First-principles data

Formula, Case, Theory, Remark, Result
SiH4(ads) on Mo(110) precovered with cyclopentadienyl (Cp) groups at 2.3 per nm², 1.75 nm² cell, rev-vdW-DF2, an adsorbed state may be short-lived; it may split as it lands, shortest Si–Mo bond length between adsorbate and surface 2.50 angstrom; shortest H–Mo bond length between adsorbate and surface 1.83 angstrom; d_max(Si-H) within the adsorbate 1.78 angstrom
SiCl adsorbed on Si-terminated Mo3Si(110) precovered with 14.8 F per nm², 1.35 nm² cell, rev-vdW-DF2, "the surface itself rearranges; the layer rearranges into a higher form than its reference, and a lower one may exist; the layer has a lower arrangement that the search missed; may include a further rebuilding of the surface", shortest Si–Mo bond length between adsorbate and surface 2.43 angstrom; shortest Si(adsorbate)–Si(surface) bond length 2.59 angstrom; intra-adsorbate Si–Cl bond length 2.02 angstrom